Computed values

## Ca8Pt3Au2 in Cmmm
r²SCAN results
formation energy from the elements: -0.8 eV per atom

## platinous nitrate in P21/c, monoclinic
r2SCAN+rVV10 results
formation energy from the elements: -0.3 eV per atom